gas-phase reaction [AlMe2(NMe2)]2 → 2 AlMe2(NMe2) by PBE0-D3(BJ) (remark: not checked against measurements) -> enthalpy of dissociation at 298 K 229.7 kJ/mol, entropy of reaction at 298 K and 1 bar 227 J/(mol K)
gas-phase reaction Ta2(CH3O)10 → 2 Ta(CH3O)5 by PBE0-D3(BJ) (remark: not checked against measurements) -> ΔH_diss(298 K) 141.1 kJ/mol, entropy of reaction at 298 K and 1 bar 243 J/(mol K)